Calculations on the aqueous cleavage of the Ge-O bond of GeH2(GeH3)-OH (a cluster model of germanium) by HF with H3O⁺ (extra explicit H2O: 3, etchant: 1 mol/L, preassociated, mechanism: associative) with LC-ωPBE-D3(BJ)/SMD//B3LYP-D4 (remark: this method missed its lab check) yield a Gibbs energy of the reactant complex relative to the separated reactants (25 °C) of 16.5 kJ/mol, a Gibbs energy of the intermediate relative to the separated reactants (adduct, 25 °C) of 9.5 kJ/mol and a Gibbs energy of the product complex relative to the separated reactants (25 °C) of 0.7 kJ/mol.
With LC-ωPBE-D3(BJ)/SMD//B3LYP-D4, we obtain for the aqueous cleavage of the Si-Ge bond of SiH2(GeH3)-GeH3 (a cluster model of SiGe) by NH2O⁻ (3 further explicit waters, etchant at 1 mol/L, associative path) (remark: this method missed its lab check) a Gibbs energy of the reactant complex relative to the separated reactants (25 °C) of 26.3 kJ/mol, a Gibbs energy of the first intermediate relative to the separated reactants (adduct, 25 °C) of 16.8 kJ/mol, a Gibbs energy of the second transition state relative to the separated reactants (Si-Ge breaks, 25 °C) of 76.4 kJ/mol, a Gibbs energy of the second intermediate relative to the separated reactants (with the bond broken and a new group on the center, 25 °C) of 33.0 kJ/mol, a Gibbs energy of the third transition state relative to the separated reactants (Si-O forms and H transfer, 25 °C) of 48.0 kJ/mol and a Gibbs energy of the product complex relative to the separated reactants (25 °C) of -44.8 kJ/mol.
Calculations on the aqueous cleavage of the Zn-O bond of Zn(OH)(H2O)2-OZn(OH)(H2O)2 (a cluster model of an oxide of In, Ga, Zn or Sn, such as IGZO or ITO) by water (helped by NH3) (explicit solvation by 3 extra waters, 1 molar etchant, hydrolytic mechanism) with ωB97M-V/C-PCM//B3LYP-D4 (remark: this method missed its lab check; includes the metal's uptake of water; the metal may hold too few waters; forms with a further bridge, which can be much lower, were left out) yield a Gibbs energy of the reactant complex relative to the separated reactants (25 °C) of -22.9 kJ/mol, a Gibbs energy of the transition state relative to the separated reactants (Zn-O breaks, 25 °C) of 14.8 kJ/mol and a Gibbs energy of the product complex relative to the separated reactants (25 °C) of 0.3 kJ/mol.
With DLPNO-CCSD(T)/CBS//B3LYP-D4 plus ωB97M-V/SMD solvation, we obtain for the oxidation of the Si-Si bond in the silicon cluster model Si(OH)3-SiH3 by HOCl in aqueous solution (+3 explicit H2O, 1 M etchant, 1-step oxidation) (remark: this method missed its lab check) a Gibbs energy of the reactant complex relative to the separated reactants (25 °C) of 23.2 kJ/mol, a Gibbs energy of the transition state relative to the separated reactants (2 Si-O bonds form, Si-Si breaks, O-Cl breaks and 3 H transfers, 25 °C) of 83.3 kJ/mol and a Gibbs energy of the product complex relative to the separated reactants (25 °C) of -467.3 kJ/mol.
With r2SCAN-D4/SMD//B3LYP-D4, we obtain for Si–O bond cleavage in Si(NH2)2(OH)-OSiH3 (silicon oxynitride cluster model) via acid hydrolysis with H3O⁺ in water (explicit solvation by 3 further H2O, 1 mol dm⁻³ etchant, by an associative mechanism) (remark: this method missed its lab check) a Gibbs energy of the reactant complex relative to the separated reactants (25 °C) of -15.2 kJ/mol, a Gibbs energy of the first transition state relative to the separated reactants (Si-O forms, 25 °C) of 5.0 kJ/mol, a Gibbs energy of the first intermediate relative to the separated reactants (adduct, 25 °C) of -17.0 kJ/mol, a Gibbs energy of the second intermediate relative to the separated reactants (adduct, 25 °C) of -8.5 kJ/mol, a Gibbs energy of the third transition state relative to the separated reactants (2 H transfers, 25 °C) of -14.5 kJ/mol and a Gibbs energy of the third intermediate relative to the separated reactants (adduct, 25 °C) of -75.0 kJ/mol.
Calculations on the breaking of the Al-O bond in a cluster model of Al2O3, Al(OH)2(H2O)-OAl(OH)2(H2O), on reaction with H2SO4 in the aqueous phase (with 3 extra waters treated explicitly, 1 mol L⁻¹ preassembled etchant, metal first coordinates the incoming group) with LC-ωPBE-D3(BJ)/SMD//B3LYP-D4 (remark: this method missed its lab check; includes the metal's uptake of water; the metal may hold too few waters; forms with a further bridge, which can be much lower, were left out) yield a Gibbs energy of the reactant complex relative to the separated reactants (25 °C) of -32.6 kJ/mol, a Gibbs energy of the intermediate relative to the separated reactants (with the bond whole and a new group other than water on the metal, 25 °C) of -100.4 kJ/mol, a Gibbs energy of the second transition state relative to the separated reactants (Al-O breaks and 2 H transfers, 25 °C) of -34.9 kJ/mol and a Gibbs energy of the product complex relative to the separated reactants (25 °C) of -52.2 kJ/mol.
With ωB97M-V/SMD//B3LYP-D4, we obtain for Si–C bond scission in SiF3–CH3 (low-k SiCOH cluster model) by HF together with H3O⁺ in water (extra explicit H2O: 3, etchant: 1 mol/L, preassociated, mechanism: associative) (remark: this method missed its lab check) a Gibbs energy of the reactant complex relative to the separated reactants (25 °C) of 32.8 kJ/mol, a Gibbs energy of the first transition state relative to the separated reactants (Si-F forms, 25 °C) of 51.2 kJ/mol, a Gibbs energy of the intermediate relative to the separated reactants (adduct, 25 °C) of 44.5 kJ/mol, a Gibbs energy of the second transition state relative to the separated reactants (Si-O forms, Si-C breaks and H transfer, 25 °C) of 151.5 kJ/mol and a Gibbs energy of the product complex relative to the separated reactants (25 °C) of -46.5 kJ/mol.
Calculations on the aqueous cleavage of the Si-O bond of C6H18O3Si3 (SMILES C[Si]1(C)O[Si](C)(C)[O:2][Si:1](C)(C)O1, between its mapped atoms) by OH⁻ (explicit solvation by 3 further H2O, 1 mol dm⁻³ etchant, by an associative mechanism) with ωB97M-V/C-PCM//B3LYP-D4 (remark: this method missed its lab check) yield a Gibbs energy of the reactant complex relative to the separated reactants (25 °C) of 50.7 kJ/mol, a Gibbs energy of the first transition state relative to the separated reactants (Si-O forms, 25 °C) of 67.6 kJ/mol, a Gibbs energy of the intermediate relative to the separated reactants (adduct, 25 °C) of 57.2 kJ/mol, a Gibbs energy of the second transition state relative to the separated reactants (Si-O breaks, 25 °C) of 71.4 kJ/mol and a Gibbs energy of the product complex relative to the separated reactants (25 °C) of 0.9 kJ/mol.